First-principles data

| formula | functional | distance to the next valence band of its spin [eV] |
|---|---|---|
| leningradite V₂Cu₃PbO₈Cl₂ | r2SCAN meta-GGA | 0.05 |